We ran r2SCAN+D4 on a (11-20) slab of LuCa2SbO6 in R-3 (thickness t = 11.4 Å) and found that its conduction band minimum below the vacuum level is 3.0 eV.